DFT results

We ran HSE06 on Na on Mg's site next to Ti on Mg's site in MgO [Fm-3m] (charge -1, spin 1, about C2v symmetry, nucleus: O with 4 Mg at 2.01 to 2.10 Å, 1 Ti at 2.13 Å and 1 Na at 2.23 Å, 2.13 Å from the atom with the most spin, mean of 2 alike) and found that its Fermi contact hyperfine coupling a_iso of ¹⁷O is 1.60 MHz, its ¹⁷O dipolar hyperfine coupling T (A∥ = a_iso + 2T) is -2.08 MHz, its ¹⁷O quadrupole coupling constant is 0.78 MHz, its asymmetry parameter η is 0.63, its integrated spin magnetization in the atom's Voronoi volume is 0.033 electrons and its p-orbital spin population in the atom's PAW sphere is 0.005 electrons.
When interstitial-type In defect near the boundary of non-crystalline HfO₂ on non-crystalline In₃GaZn₂O₈ (0.7 Å into amorphous In₃GaZn₂O₈ from interface 1, bonded to 5 O at charge +3 and to 1 Hf + 3 O + 1 Zn at charge +1) is calculated with HSE06 (remark: one site in one model), the net magnetic moment (spin only) in charge state +1 is 0.00 μ_B, the nearest-neighbor distance of the In atom, to O, charge state +1 is 2.108 angstrom and the IAO charge of the In atom, charge state +1 is 0.47 e.
When an N atom (bonded to H, and to O and 2 Hf of the surface) of intact adsorbed NH on surface-hydroxylated m-HfO₂(-111) (2.3 OH_t and 2.3 OH_br per nm²) (surface coverage 0.76 nm⁻²) is calculated with r2SCAN ΔSCF on r2SCAN+rVV10 geometries (remark: its lab check passed, but had no case like this), the BE(N 1s) relative to E_vac of the surface prior to adsorption (single-line experimental calibration) is 404.44 eV.
When H_i defect in amorphous In-Ga-Zn oxide, cation ratio In:Ga:Zn = 1:1:4 (sample #2 (156 atoms), Fermi level at the CBM, relative to ½H₂) is calculated with r2SCAN (remark: a learned potential made the glass; the activation energy is too high, to judge by measurements), the formation plus migration energy for long-range diffusion, from the lowest-energy site, charge state +1 is -0.18 eV.